We ran PBEsol+DMFT on trigonal PbRuTeO6 (space group P312) (pressurized to 10 GPa) and found that its largest lasting magnetic moment of any d shell in the paramagnetic regime is 1.625 Bohr magnetons and its maximum short-time (τ = 0) d-shell moment is 2.009 Bohr magnetons. We ran PBEsol+DMFT on tetragonal Mo-Rh-Cu compound Mo2RhCu (space group P4/mmm) (in the unit cell of Mo2RhPt) and found that its largest lasting magnetic moment of any d shell in the paramagnetic regime is 0.132 Bohr magnetons, its maximum short-time (τ = 0) d-shell moment is 1.798 Bohr magnetons and its quasiparticle mass enhancement is 1.179.